DFT results

Crystal	Space group	Functional	Refractive index at 589 nm for light polarized at 49° to a	n(589 nm) at 37° from c	RI at 589 nm (vibration direction 7° from b)
AgMnO₂	C2/m, monoclinic	r2SCAN+U shifted to the HSE06 gap	2.43	2.55	2.78